{"compound": "coherent, periodic (111) multilayer of perovskite-phase SrTiO3 and CaTiO3", "system": "alternating layers 1 and 1 cation planes thick, mechanically free", "method": "LDA", "remark": "not checked against measurements", "energy relative to 0.5 perovskite SrTiO3 + 0.5 perovskite CaTiO3 [meV per formula unit]": 67.8}